Computed values

When Na6Bi2O (space group C2/m) is calculated with r²SCAN+rVV10, the magnetic moment is 0.00 μB per atom. When CeAg₂O₃ (space group #12) is calculated with r2SCAN, the magnetic moment is 0.00 μB per atom. When Be₂Al₃PN₆ (space group #157) is calculated with r2SCAN, the magnetic moment is 0.00 μB per atom. We ran r2SCAN on Cr3Si-type Ta₃Si and found that its magnetic moment is 0.00 μB per atom. When MnZn₅Sn₅SiSb₃As₉ (space group #1) is calculated with r²SCANh, the magnetic moment is 0.00 μB per atom. When ZrGa (space group #63) is calculated with r2SCAN, the magnetic moment is 0.00 μB per atom. We ran r2SCAN on YV3O9 (space group C2/c) and found that its magnetic moment is 0.00 μB per atom. When NaScSi₂O₆ (space group #15) is calculated with r2SCAN, the magnetic moment is 0.00 μB per atom. When ThTe₂ (space group #164) is calculated with r2SCAN, the magnetic moment is 0.00 μB per atom. We ran r²SCANh on Ti8Si16O47Se (space group P1) and found that its magnetic moment is 0.00 μB per atom. When CsCuP₂S₆ (space group #140) is calculated with r2SCAN, the magnetic moment is 0.00 μB per atom. When PbMg₃Ti₄O₁₂ (space group #204) is calculated with r2SCAN, the magnetic moment is 0.00 μB per atom. When MgMoB₄ (space group #63) is calculated with r2SCAN, the magnetic moment is 0.00 μB per atom. When Na4InO (space group F-43m) is calculated with r2SCAN, the magnetic moment is 0.08 μB per atom. When W₃Se₄ (space group #148) is calculated with r²SCAN+rVV10, the magnetic moment is 0.00 μB per atom. When MgHg2Cd8RhS12 (space group P1) is calculated with r²SCAN+rVV10, the magnetic moment is 0.00 μB per atom.